Crystal; Case; Functional; Remark; Adsorption energy (negative if bound) [eV]
AlCl₃ adsorbed on bare α-quartz SiO₂(0001) with siloxane-bridge termination; undissociated, 0.70 molecules/nm²; ωB97M-V//r2SCAN+rVV10; "not checked against measurements; counts from the monomer, though the vapour can be largely dimers"; -0.79